DFT results

MACE-MPA-0 (machine-learned potential) gives Y6Pd2LiHg3 (space group I4mm) a Voigt–Reuss–Hill shear modulus of 26.61 GPa, an aggregate Young's modulus Y (VRH) of 69.91 GPa, a C11 of 101.5 GPa, a C12 of 35.54 GPa, a C13 of 49.95 GPa and a C33 of 89.15 GPa.